compound, case, theory, remark, result
prereaction complex for the insertion MoOF4(g) + SiCl2(g) → MoO(SiCl2F)F3(g), in the singlet electronic state, ωB97X-D3(BJ), -, Mo-F bond length (bond that breaks during the reaction) 2.02 Å; molybdenum-fluorine bond order from Mayer analysis for the bond that the reaction breaks 0.44; distance between the Mo and Si atoms that become bonded in the reaction 3.36 Å; Mo–Si Mayer BO (bond made in the reaction) 0.04; distance between the Si and F atoms that become bonded in the reaction 1.92 Å; Si–F Mayer BO (bond made in the reaction) 0.45
wurtzite BeO, "hydrogen-vacancy pair (H_i–v_O), charge -1, atom: Be with 1 H at 1.36 Å and 3 O at 1.70 to 1.81 Å, 1.4 Å from the defect", r2SCAN ΔSCF, "such values missed their lab check, which had only other elements", binding-energy shift of the Be 1s photoemission peak from its position in the defect-free material -1.41 eV; initial-state contribution to the Be 1s core-level shift relative to the perfect crystal -0.55 eV; final-state term of the Be 1s CLS (referenced to the defect-free bulk) -0.86 eV
gas-phase dissociation IrCp(CO)(NCMe)⁻ (in loosely held pieces) → IrCp(NCMe)⁻ + CO, NCMe: acetonitrile, ωB97M-V//ωB97X-D3(BJ), not checked against measurements, energy change on dissociation at 0 K 2.46 eV
one N atom replacing one O atom in amorphous In-Ga oxide (In:Ga atomic ratio 3:1), "O site, original bond lengths 1.82 Å (Ga), 2.23 Å (In), 2.24 Å (In)", HSE06, "a learned potential made the glass; not checked against measurements, and a related check on crystals missed; one site in one model", (−/+) defect level above the top of the valence band 1.79 eV